Computed values

Q: What does DFT-PBEsol give for MgGeCS (Pmm2)?
A: The isotropic shear modulus μ (Hill approximation) is 41.36 GPa, the Young's modulus (Voigt–Reuss–Hill average) is 108.2 GPa, the Poisson's ratio (Hill) is 0.308, the longitudinal sound speed in the polycrystalline material is 6.526 km s⁻¹ and the speed of sound (shear waves, polycrystal) is 3.439 km s⁻¹.